A neutral Sn-site vacancy (V$_\text{Sn}$) (site 1 of 4) in monoclinic Ge1 Si9 Sn4 in #8 (42-atom cell) was studied in DFT (r2SCAN), where its density of states within about 0.4 eV of the Fermi energy equals 0.150 states/eV per atom. Within hybrid DFT (HSE06), neutral antisite Sr on the Na sublattice (Sr$_\text{Na}$) in orthorhombic Na1 O6 Ru2 Sr1 in #26 (40-atom cell) is found to have a density of states within about 0.4 eV of the Fermi energy of 0.113 states/eV per atom, a total spin moment m$_s$ of the cell of 19 μB and a largest single-site spin moment (m$_{max}$) of 1.437 μB.